Q: What does r²SCAN+rVV10, against HSE06's band edges give for the H interstitial in Ba3Sb3Sc [Cmce]?
A: The donor depth below E_c is 0.81 eV, the acceptor ionisation energy (E_A − E_V) is 0.53 eV, the deepest defect level measured from the nearest band edge is 0.53 eV and the formation energy of H_i⁺ at the VBM is 0.64 eV.

Q: What does DFT (PBEsol) give for the (10-10) surface of Zr5CSb3 [P63/mcm]?
A: The E_vac − E_F is 4.20 eV.